Relaxed structures from a DFT study of the aqueous cleavage of the Ti-O bond of Ti(OH)3-OTi(OH)3 (a cluster model of TiO2) by oxalic acid; 3 further explicit waters

They can include metastable forms and fragments. Learned potentials proposed many of the starting structures.

The reactants' complex (2 C, 14 H, 14 O and 2 Ti atoms, singlet), relaxed in B3LYP-D4 in a continuum of water:
32
pbc="F F F"
O 0.678 2.053 2.364
Ti -0.332 0.554 2.263
O -1.091 0.253 3.892
O 0.764 -0.818 1.713
O -1.584 0.708 0.965
Ti -2.03 0.647 -0.796
O -3.657 1.182 -1.375
O -0.943 0.113 -2.12
O -1.148 2.577 -0.892
O 1.664 0.417 -1.663
C 1.99 1.15 -0.697
O 1.408 2.192 -0.303
C 3.268 0.74 0.057
O 4.35 1.204 -0.27
O 3.151 -0.13 1.033
O 1.72 -2.338 -1.647
O -2.588 -1.378 -0.561
O -0.335 -2.637 0.042
H 1.079 2.319 1.503
H -1.61 -0.528 4.143
H 0.374 -1.549 1.16
H -4.342 1.554 -0.793
H 0.044 0.234 -2.027
H 2.191 -0.409 1.247
H -0.16 2.496 -0.716
H -0.379 -3.558 0.341
H 1.581 -2.609 -2.567
H 1.807 -1.357 -1.678
H -3.242 -1.559 0.135
H -1.78 -1.937 -0.346
H 0.381 -2.603 -0.654
H -1.232 3.018 -1.753

The products' complex (2 C, 14 H, 14 O and 2 Ti atoms, singlet), relaxed in B3LYP-D4 in a continuum of water:
32
pbc="F F F"
O -1.899 0.895 4.129
Ti -0.66 0.451 2.903
O 0.955 0.409 3.68
O -0.665 1.666 1.513
O -1.075 -1.205 2.171
Ti 1.092 -0.889 -1.225
O 1.989 -2.459 -1.286
O -0.597 -1.578 -0.38
O 0.478 -0.781 -2.918
O 2.687 0.303 -1.467
C 3.3 0.778 -0.431
O 4.292 1.491 -0.442
C 2.62 0.335 0.897
O 1.609 -0.431 0.707
O 3.043 0.716 1.99
O -2.36 1.153 -2.455
O -2.837 -1.401 -1.685
O 0.022 1.109 -1
H -1.747 1.088 5.07
H 1.797 0.498 3.156
H -1.173 2.492 1.553
H 2.122 -2.998 -2.083
H -1.472 -1.536 -0.891
H -0.022 -0.073 -3.353
H -2.752 -0.49 -2.071
H -1.818 -1.739 2.498
H -2.853 -2.004 -2.444
H -1.497 1.199 -1.982
H -2.14 1.274 -3.392
H -0.22 1.328 -0.055
H -0.787 -1.448 0.598
H 0.569 1.849 -1.307

An intermediate (2 C, 14 H, 14 O and 2 Ti atoms, singlet), relaxed in B3LYP-D4 in a continuum of water:
32
pbc="F F F"
O 0.487 2.568 2.713
Ti -0.097 2.751 0.977
O -1.842 2.33 0.943
O 0.096 4.435 0.33
O 0.859 1.551 -0.02
Ti 1.09 0.055 -0.963
O 1.241 -1.065 0.747
O 2.839 0.229 -1.433
O 1.214 -1.951 -1.92
O -2.799 -0.532 -2.151
C -1.615 -0.265 -2
O -0.893 -0.544 -0.965
C -0.803 0.497 -3.089
O 0.425 0.702 -2.731
O -1.31 0.847 -4.144
O -2.22 -0.303 1.432
O 0.313 -3.54 0.108
O 0.112 -0.218 2.932
H 1.319 2.956 3.03
H -2.122 1.398 1.156
H 0.944 4.871 0.144
H 0.947 -2.008 0.681
H 3.337 -0.248 -2.114
H 0.844 -2.678 -1.364
H 2.103 -2.243 -2.176
H 0.296 0.743 3.019
H -3.078 -0.749 1.491
H -1.821 -0.575 0.573
H 0.845 -0.698 1.608
H -0.639 -3.677 0.239
H 0.737 -4.376 0.362
H -0.808 -0.263 2.587

An intermediate (2 C, 14 H, 14 O and 2 Ti atoms, singlet), relaxed in B3LYP-D4 in a continuum of water:
32
pbc="F F F"
O 1.123 -1.426 0.824
Ti 0.787 -1.104 -1.283
O 2.231 0.089 -1.22
O 0.589 -1.476 -3.065
O -0.443 0.145 -1.003
Ti -0.935 1.639 -0.011
O -2.551 0.914 0.551
O 1.135 2.377 -0.401
O -1.5 2.83 -1.281
O -0.947 3.145 1.393
C -0.357 2.986 2.525
O -0.294 3.808 3.434
C 0.309 1.584 2.662
O 0.118 0.857 1.613
O 0.925 1.255 3.668
O 2.281 -2.756 -1.283
O -2.463 -1.805 0.817
O -0.599 -2.688 -0.818
H -3.349 -2.163 0.657
H 3.158 -0.19 -1.249
H 1.096 -2.13 -3.571
H -3.207 1.437 1.037
H 1.183 3.039 -1.108
H -1.167 3.73 -1.421
H -2.555 -0.822 0.735
H 2.056 -3.553 -1.79
H 0.673 -2.185 1.226
H 2.581 -3.07 -0.414
H 0.793 -0.613 1.302
H -1.35 -2.381 -0.217
H 1.696 1.61 -0.708
H -1.014 -3.081 -1.601

An intermediate (2 C, 14 H, 14 O and 2 Ti atoms, singlet), relaxed in B3LYP-D4 in a continuum of water:
32
pbc="F F F"
O 1.219 2.707 0.151
Ti 1.998 1.057 0.494
O 3.766 1.555 0.454
O 1.164 0.814 2.157
O 1.286 0.167 -0.929
Ti 0.025 -1.112 -1.232
O 0.453 -1.677 -2.909
O 0.828 -2.435 -0.173
O -1.777 -2.376 -1.438
O -0.998 -0.418 0.431
C -2.166 -0.465 0.922
O -3.112 -1.161 0.53
C -2.41 0.477 2.138
O -3.537 0.643 2.568
O -1.373 1.085 2.66
O 2.867 -1.026 0.891
O -1.34 0.312 -2.114
O -1.347 2.579 -0.775
H 1.391 3.478 0.715
H 4.471 0.889 0.506
H 1.494 0.138 2.77
H -0.133 -2.143 -3.524
H 0.917 -3.345 -0.495
H -0.456 0.869 2.284
H -1.616 -3.322 -1.294
H -1.523 3.369 -1.307
H 2.193 -1.696 0.602
H 3.116 -1.258 1.799
H -1.368 1.204 -1.646
H -1.178 0.494 -3.052
H -0.421 2.688 -0.439
H -2.434 -2.093 -0.748

An intermediate (2 C, 14 H, 14 O and 2 Ti atoms, singlet), relaxed in B3LYP-D4 in a continuum of water:
32
pbc="F F F"
O 2.686 1.998 -0.83
Ti 2.112 0.587 0.171
O 2.572 1.633 2.075
O 0.272 1.747 0.489
O 1.241 -0.446 -1.033
Ti -0.317 -1.202 -1.615
O 0.034 -1.332 -3.401
O -0.102 -2.975 -1.166
O -2.416 -1.437 -2.173
O -1.171 -0.946 0.313
C -2.308 -0.555 0.756
O -3.384 -0.672 0.145
C -2.298 0.139 2.145
O -3.152 -0.228 2.973
O -1.424 1.041 2.305
O 1.145 -0.679 1.638
O -0.993 0.878 -1.775
O 3.703 -0.275 0.409
H 2.128 2.591 -1.357
H 2.138 2.487 2.236
H 3.519 1.777 2.238
H -0.612 -1.548 -4.092
H -0.254 -3.255 -0.249
H 0.396 2.703 0.592
H -2.645 -2.333 -2.466
H -0.393 1.452 1.207
H 0.217 -0.857 1.336
H 1.083 -0.315 2.535
H -1.946 1.054 -1.809
H -0.639 1.379 -1
H 3.786 -1.171 0.773
H -2.977 -1.24 -1.368

An intermediate (2 C, 14 H, 14 O and 2 Ti atoms, singlet), relaxed in B3LYP-D4 in a continuum of water:
32
pbc="F F F"
O 1.427 1.463 -0.805
Ti 0.629 -0.891 1.898
O 0.795 -3.101 1.813
O 2.38 -0.714 2.38
O 0.153 0.792 1.454
Ti -0.466 1.979 0.205
O 0.212 3.539 0.863
O -2.22 2.185 0.725
O -0.739 3.071 -1.649
O -0.983 0.958 -3.183
C -1.063 0.115 -2.273
O -1.14 0.396 -1.024
C -1.038 -1.393 -2.635
O -1.796 -1.775 -3.545
O -0.224 -2.105 -1.977
O -1.24 -1.455 0.938
O -0.118 -1.132 3.548
O 1.352 -1.194 -0.152
H 1.49 1.636 -1.758
H 0.891 -3.529 2.679
H 3.064 -0.267 1.857
H 0.155 4.414 0.449
H -2.869 1.491 0.529
H 1.577 0.494 -0.686
H -0.038 3.697 -1.889
H 0.711 -1.546 -0.867
H -1.301 -2.378 0.644
H -1.366 -0.893 0.132
H -1.073 -1.102 3.716
H 1.493 -3.473 1.25
H 2.174 -1.701 -0.234
H -0.829 2.418 -2.402

The products' complex (2 C, 14 H, 14 O and 2 Ti atoms, singlet), relaxed in B3LYP-D4 in a continuum of water:
32
pbc="F F F"
O -2.879 -2.807 1.078
Ti -1.126 -2.269 0.866
O -0.221 -3.452 1.942
O 0.744 -1.741 -0.124
O -1.091 -0.776 1.841
Ti 0.075 2.187 -0.447
O -0.716 3.745 -0.976
O -1.094 1.704 0.913
O -0.511 0.962 -1.734
O 1.396 3.293 0.665
C 2.346 2.712 1.314
O 3.169 3.259 2.04
C 2.363 1.169 1.095
O 3.186 0.446 1.641
O 1.425 0.789 0.292
O 1.734 2.512 -1.947
O -1.004 -3.866 -0.72
O -1.792 -1.197 -0.908
H 1.441 2.641 -2.864
H -0.324 -4.415 1.882
H 1.482 -2.327 0.103
H -0.478 4.635 -0.671
H -1.112 0.174 1.529
H 0.023 0.704 -2.501
H -1.839 2.272 1.162
H -1.215 -3.525 -1.605
H -3.175 -3.66 0.723
H 2.3 3.275 -1.747
H -0.14 -4.3 -0.807
H 1.059 -0.811 0.049
H -2.729 -0.952 -0.872
H -1.297 -0.379 -1.213

The products' complex (2 C, 14 H, 14 O and 2 Ti atoms, singlet), relaxed in B3LYP-D4 in a continuum of water:
32
pbc="F F F"
O 1.279 1.834 2.341
Ti -0.428 0.634 2.331
O -1.403 1.882 1.319
O -1.784 -0.869 1.875
O -0.81 0.836 3.91
Ti -0.052 -1.431 -1.338
O -0.178 -2.769 -2.562
O -1.794 -1.405 -0.624
O 0.734 -2.353 0.088
O 2.252 1.764 -0.062
C 1.686 0.822 -0.632
O 0.597 0.266 -0.262
C 2.315 0.185 -1.902
O 3.339 0.642 -2.399
O 1.655 -0.838 -2.318
O -0.925 0.061 -2.66
O -1.992 2.049 -1.311
O 0.915 -1.021 2.343
H -1.84 -1.126 0.892
H -1.747 1.988 -0.349
H -1.741 -1.691 2.389
H 1.729 1.899 1.441
H 1.965 1.654 3.005
H 0.828 -3.318 0.06
H 0.504 -3.007 -3.21
H -1.682 2.92 -1.6
H -0.324 0.416 -3.333
H -2.007 2.481 1.784
H 1.847 -0.824 2.528
H -2.521 -0.95 -1.077
H 0.897 -1.584 1.507
H -1.313 0.854 -2.174

The reactants' complex (2 C, 14 H, 14 O and 2 Ti atoms, singlet), relaxed in B3LYP-D4 in a continuum of water:
32
pbc="F F F"
O -2.941 0.931 -2.088
Ti 0.585 -0.545 2.041
O -1.488 -1.333 2.337
O 2.293 0.241 1.727
O -0.299 0.613 0.888
Ti -1.542 0.911 -0.346
O 0.612 -0.409 3.874
O -1.038 -0.914 -1.341
O -0.224 1.588 -1.887
O 1.493 -1.562 -1.232
C 2.347 -0.648 -1.397
O 2.158 0.486 -1.89
C 3.785 -0.983 -0.965
O 4.577 -1.455 -1.768
O 4.11 -0.743 0.281
O 1.072 -2.171 1.413
O -2.93 0.015 0.548
O -1.95 2.673 -0.027
H -2.656 1.477 -2.839
H -1.862 -1.3 3.23
H 2.387 1.203 1.815
H -2.153 -0.901 1.73
H -1.358 -1.002 -2.253
H 3.346 -0.333 0.856
H -0.036 2.539 -1.849
H -3.854 1.2 -1.896
H 1.288 -2.18 0.449
H -0.17 -0.2 4.409
H -3.691 -0.384 0.099
H -0.058 -1.157 -1.353
H -2.472 3.221 -0.633
H 0.669 1.122 -1.934
